[hybrid DFT (HSE06)] zirconium tantalum gallium carbide (ZrTa2GaC2) (space group P63mc, no. 186): calculated band gap = 0.00 eV